r²SCAN+D3(BJ) run on GeBiTe3 [R-3], +3% uniaxial strain along [1-100] finished: lowest optical phonon at the zone centre (negative if imaginary) = 30.65 cm⁻¹
HSE06 run on VMo5Ge2 [P-4m2] finished: formation energy = -0.26 eV/atom
HSE06 run on Cu₂FeS₄Si [I-42m] (remark: not the ground state) finished: theoretical band gap = 2.24 eV
r2SCAN run on BeHg₄Se₅ [I-4], under biaxial strain of -1% in the (001) plane finished: strain normal to the (001) plane = 1.329 %
r2SCAN run on VTiCN [R3m], at 5 GPa finished: lowest optical phonon at the zone centre (negative if imaginary) = 195.8 cm⁻¹
r²SCAN+rVV10 run on Cd₂Hg₂Te₅Zn [R3m] finished: formation energy = -0.36 eV/atom
HSE06 run on AlMoTi₃W [I4/mmm] finished: volume = 16.0 Å³/atom
TM run on GeRu [Pm-3m] finished: volume = 13.5 Å³/atom